Simulation summary

Pd6S (P-31c), Pt_Pd defect, sublattice concentration 1/36 | DFT (LDA) | average DOS within approximately ±0.4 eV of the Fermi level: 0.679 states/eV per atom